r2SCAN+U shifted to the HSE06 gap gives LaCuMgFeO6 (Pc) a refractive index at long wavelengths of 3.17, an electronic permittivity of 10.1, a refractive index at 589 nm of 3.41, a birefringence at long wavelengths of 0.333, a birefringence at 589 nm of 1.373 and an onset of direct absorption at 1 per μm of 1.12 eV.
r2SCAN+rVV10 shifted to the HSE06 gap gives rhombohedral Bi$_{2}$Te$_{3}$ (R$\bar{3}$m) a refractive index at long wavelengths of 4.97, an electronic permittivity of 24.7, a refractive index at 589 nm of 6.97, a birefringence at long wavelengths of 0.236, a birefringence at 589 nm of 0.561 and an onset of direct absorption at 1 per μm of 1.09 eV. As measured, it has a refractive index of 9.2 and an electronic permittivity of 85 (in the basal plane).